DFT results

formula; theory; remark; reaction energy at infinite separation of the adsorbed species [eV]
splitting of surface-bound AlH(N(CH3)3) into surface-bound AlH and N(CH3)3 fragments on the (110) face of molybdenum; optB88-vdW//rev-vdW-DF2; this method puts whole depositions too far uphill; 0.43
the reaction cyclo[CCHCHCHCH]* → CHCHCHCCH* on Ru(10-11); r2SCAN+rVV10//rev-vdW-DF2; not checked against measurements; -0.54